## Y3ZrO (Pm-3m)
PET-OMAD-S (machine-learned potential) results
Voigt–Reuss–Hill shear modulus: 35.71 GPa
E_Hill: 92.59 GPa
single-crystal elastic constant C11: 102.7 GPa
single-crystal elastic constant C12: 62.38 GPa
single-crystal elastic constant C44: 52.40 GPa
VRH Poisson's ratio: 0.296

## YTlSe2 (P63/mmc), +2% biaxial strain in the (0001) plane
DFT-HSE06 results
calculated electronic band gap: 1.80 eV